Calculated properties

Within r2SCANh, Mg16O48RuSn15 in R3, rhombohedral is found to have a computed band gap Eg of 1.90 eV.
Within HSE06, N32Sr32V7Zr in P1, triclinic is found to have a computed band gap Eg of 0.71 eV.
Hf7O16W in Fm-3m, cubic was studied in r2SCAN0, where its computed band gap Eg equals 4.34 eV.
Ag12HgS6 in R-3, rhombohedral was studied in HSE06, where its computed band gap Eg equals 1.61 eV.